Calculated properties

compound, space group, case, theory, result
CdSc2S4, Fd-3m, -, r2SCAN+rVV10 with independent particles and HSE06's gap, polarization anisotropy of the absorption onset 0.00 eV; independent-particle electronic dielectric constant 6.23; theoretical maximum solar cell efficiency for a film 500 nm thick 15.7 %; absorption coefficient at 589 nm 0.89 per μm
TiVO3, R-3, "gap: own, wavelength: 589, thickness: 500", r2SCAN+U with independent particles and r2SCAN+U's gap, polarization anisotropy of the absorption onset 0.00 eV; absorption coefficient at 589 nm 33.01 per μm; theoretical maximum solar cell efficiency for a film 500 nm thick 23.5 %; independent-particle electronic dielectric constant 9.43
NaPrS2, P4/mmm, -, r2SCAN+rVV10 with independent particles and HSE06's gap, polarization anisotropy of the absorption onset 0.55 eV; independent-particle electronic dielectric constant 5.58; theoretical maximum solar cell efficiency for a film 500 nm thick 5.5 %; absorption coefficient at 589 nm 0.13 per μm
Ga6Se5S4, Pmmn, -, r2SCAN with independent particles and HSE06's gap, polarization anisotropy of the absorption onset 1.47 eV; independent-particle electronic dielectric constant 5.90; theoretical maximum solar cell efficiency for a film 500 nm thick 10.5 %; absorption coefficient at 589 nm 0.23 per μm
NaNbO2, P63/mmc, -, r2SCAN with independent particles and HSE06's gap, polarization anisotropy of the absorption onset 0.36 eV; independent-particle electronic dielectric constant 7.29; theoretical maximum solar cell efficiency for a film 500 nm thick 13.3 %; absorption coefficient at 589 nm 0.00 per μm
Ca9Hg11O20, P-1, "gap: HSE06, wavelength: 589, thickness: 500", r2SCAN with independent particles and HSE06's gap, polarization anisotropy of the absorption onset 0.24 eV; absorption coefficient at 589 nm 0.00 per μm; theoretical maximum solar cell efficiency for a film 500 nm thick 0.0 %; independent-particle electronic dielectric constant 3.27; Abbe no. 27.5
Cr2MoO6, P42/mnm, "gap: G0W0, wavelength: 589, thickness: 500", r2SCAN+U with independent particles and G0W0's gap, polarization anisotropy of the absorption onset 0.03 eV; absorption coefficient at 589 nm 14.32 per μm; theoretical maximum solar cell efficiency for a film 500 nm thick 23.4 %; independent-particle electronic dielectric constant 8.23
HgTi2O5, P-1, "gap: HSE06, wavelength: 589, thickness: 500", r2SCAN with independent particles and HSE06's gap, polarization anisotropy of the absorption onset 0.12 eV; absorption coefficient at 589 nm 0.00 per μm; theoretical maximum solar cell efficiency for a film 500 nm thick 0.0 %; independent-particle electronic dielectric constant 4.90; Abbe no. 22.4
HoCuO3, Pnma, -, r2SCAN+U with independent particles and r2SCAN+U's gap, polarization anisotropy of the absorption onset 0.49 eV; independent-particle electronic dielectric constant 9.72; absorption coefficient at 589 nm 32.54 per μm; theoretical maximum solar cell efficiency for a film 30 nm thick 4.1 %
Rb2TiAs2, Ibam, "gap: own, wavelength: 589, thickness: 500", r2SCAN with independent particles and r2SCAN+rVV10's gap, polarization anisotropy of the absorption onset 0.91 eV; absorption coefficient at 589 nm 7.16 per μm; theoretical maximum solar cell efficiency for a film 500 nm thick 16.2 %; independent-particle electronic dielectric constant 8.97
Li6Zn2In4Ga8Se12S5, P3m1, -, r2SCAN with independent particles and HSE06's gap, polarization anisotropy of the absorption onset 1.20 eV; independent-particle electronic dielectric constant 6.61; theoretical maximum solar cell efficiency for a film 500 nm thick 23.5 %; absorption coefficient at 589 nm 1.37 per μm
GeSiB2As4O13, P1, "gap: HSE06, wavelength: 589, thickness: 500", r2SCAN with independent particles and HSE06's gap, polarization anisotropy of the absorption onset 0.19 eV; absorption coefficient at 589 nm 0.00 per μm; theoretical maximum solar cell efficiency for a film 500 nm thick 0.0 %; independent-particle electronic dielectric constant 2.50; Abbe no. 40.1
MnFe2TiO6, R3, "gap: HSE06, wavelength: 589, thickness: 30", r2SCAN+U with independent particles and HSE06's gap, polarization anisotropy of the absorption onset 0.00 eV; absorption coefficient at 589 nm 0.00 per μm; theoretical maximum solar cell efficiency for a film 30 nm thick 12.1 %; independent-particle electronic dielectric constant 6.12
Zn3SnGeTe5, R3m, -, r2SCAN with independent particles and HSE06's gap, polarization anisotropy of the absorption onset 0.03 eV; independent-particle electronic dielectric constant 13.49; theoretical maximum solar cell efficiency for a film 30 nm thick 18.5 %; absorption coefficient at 589 nm 19.87 per μm
Cd11Ge2Te11, Pmm2, -, r2SCAN+rVV10 with independent particles and HSE06's gap, polarization anisotropy of the absorption onset 0.27 eV; independent-particle electronic dielectric constant 8.35; theoretical maximum solar cell efficiency for a film 500 nm thick 27.2 %; absorption coefficient at 589 nm 7.58 per μm
KInI2, Pnma, -, r2SCAN with independent particles and HSE06's gap, polarization anisotropy of the absorption onset 1.92 eV; independent-particle electronic dielectric constant 5.57; theoretical maximum solar cell efficiency for a film 500 nm thick 28.7 %
Ca2FeOsO6, Pna21, -, r2SCAN+U with independent particles and r2SCAN+U's gap, polarization anisotropy of the absorption onset 0.22 eV; independent-particle electronic dielectric constant 7.00; absorption coefficient at 589 nm 20.84 per μm; theoretical maximum solar cell efficiency for a film 50 nm thick 20.0 %
bismuth chromite, R3c, "gap: G0W0, wavelength: 193, thickness: 500", r2SCAN+U with independent particles and G0W0's gap, polarization anisotropy of the absorption onset 0.05 eV; absorption coefficient at 193 nm 149.96 per μm; theoretical maximum solar cell efficiency for a film 500 nm thick 4.5 %; independent-particle electronic dielectric constant 6.64; Abbe no. 11.8
Bi8SiF6, C2/c, "gap: HSE06, wavelength: 193, thickness: 500", r2SCAN with independent particles and HSE06's gap, polarization anisotropy of the absorption onset 0.11 eV; absorption coefficient at 193 nm 110.74 per μm; theoretical maximum solar cell efficiency for a film 500 nm thick 13.5 %; independent-particle electronic dielectric constant 13.08
ZnGa4Se5, P3m1, -, r2SCAN with independent particles and HSE06's gap, polarization anisotropy of the absorption onset 0.95 eV; independent-particle electronic dielectric constant 7.95; theoretical maximum solar cell efficiency for a film 500 nm thick 26.3 %; absorption coefficient at 589 nm 2.56 per μm
KTaSeS, P63mc, -, r2SCAN+rVV10 with independent particles and HSE06's gap, polarization anisotropy of the absorption onset 0.27 eV; independent-particle electronic dielectric constant 10.06; theoretical maximum solar cell efficiency for a film 500 nm thick 18.2 %; absorption coefficient at 589 nm 28.29 per μm
CaFeScO4, P21/m, "gap: HSE06, wavelength: 193, thickness: 500", r2SCAN+U with independent particles and HSE06's gap, polarization anisotropy of the absorption onset 0.43 eV; absorption coefficient at 193 nm 47.60 per μm; theoretical maximum solar cell efficiency for a film 500 nm thick 2.5 %; independent-particle electronic dielectric constant 4.35; Abbe no. 20.2
Ra2LuTaO6, Fm-3m, "gap: own, wavelength: 266, thickness: 500", r2SCAN with independent particles and PBE0's gap, polarization anisotropy of the absorption onset 0.00 eV; absorption coefficient at 266 nm 0.00 per μm; theoretical maximum solar cell efficiency for a film 500 nm thick 0.0 %; independent-particle electronic dielectric constant 3.96; Abbe no. 48.6
Lu2CuO4, I4/mmm, -, r2SCAN+U with independent particles and r2SCAN+U's gap, polarization anisotropy of the absorption onset 2.89 eV; independent-particle electronic dielectric constant 5.55; absorption coefficient at 589 nm 30.78 per μm